Computed values

C2 Cr1 Ti1 [R-3m, #166], W_Cr, site fraction 1/7 by MACE-MPA-0 (machine-learned potential) -> substitution energy -0.08 eV
tetragonal perovskite PbTiO3, Ti_i^{×}, 30-atom supercell, elemental reference states by SevenNet-0 (machine-learned potential) -> defect formation energy 0.25 eV
Pt2 S1 Se3 [Pm, #6], Sb_Pt (next to 2 S and 4 Se), x_Sb = 12.5% by rev-vdW-DF2 -> density of states within about 0.4 eV of the Fermi energy 0.308 states/eV per atom
ScInNb2O8 [P2] by DFT-PBEsol -> cell parameter a 4.827 Å, b lattice parameter 5.720 Å, c lattice constant 5.095 Å
(001)-oriented Si4 Ti1 Zr1 surface [P2/c, #13], film 4.3 angstroms in thickness by DFT-PBEsol -> specific surface energy 2.03 J m-2
Re3MoO12 [P4/mmm], neutral O vacancy (site 4 of 4), 32-atom cell, from the pure elements by r²SCAN+rVV10 (remark: doubtful: it includes the strain energy of another functional's geometry) -> defect formation energy 3.82 eV
Ge2 Si1 [C2/m, #12], Mn_Si (next to 4 Ge), x_Mn = 25% by DFT-PBE -> M_tot per cell 3.002 μB, highest spin moment of any atom 3.127 μB
Pb2 Se2 Sn1 Te1 [I4mm, #107] by DFT-PBEsol -> cell parameter a 4.379 Å, c lattice constant 18.51 Å, ρ 7.660 g/cc, mean NN distance 3.013 Å, mean separation ⟨d⟩ between tellurium and its 6 closest neighbors 3.126 Å